DFT results

Crystal & Symmetry & Case & Method & Result & measured \\
\hline
ordered In$_{0.5}$Ga$_{0.5}$N & P3m1 & uniaxially strained by +1.2% along [0001] & AM05 & strain-induced change in total energy 1.531 meV atom⁻¹; uniaxial tensile stress (negative in compression) 3.112 GPa & - \\
ZnCdB4H16 & Cmm2 & - & PBEsol & theoretical E$_{g}$^dir 3.617 eV & - \\
SnMoS$_{4}$ & P$\bar{6}$m2 & - & PBE+D3(BJ) & cell volume per atom 19.4 Å3/atom & - \\
Mg$_{2}$ZnO$_{3}$ & Immm & - & PBE & theoretical E$_{gap}$ 2.67 eV & - \\
Au2CuSn3 & P63/mcm & +3% biaxial strain in the (0001) plane & PBE & cell volume per atom 23.7 Å3/atom & - \\
Zn$_{6}$SeS$_{2}$Te$_{3}$ & P31m & -0.8% isotropic strain within the (0001) plane & r2SCAN & theoretical E$_{gap}$ 0.86 eV & - \\
gallium(III) phosphide & - & uniaxially strained by +1% along [110] & LDA & hole effective mass m$_{h}$* harmonically averaged over directions 0.209 mₑ; strain-induced change in total energy 0.873 meV atom⁻¹; uniaxial tensile stress (negative in compression) 1.393 GPa & unstrained GaP (sphalerite, F-43m): hole mass 0.67 m_e \\
ScSbSe$_{2}$Te & - & atomically thin sheet, in-plane strain: +2%, biaxial & HSE06 & theoretical E$_{gap}$ 1.13 eV & - \\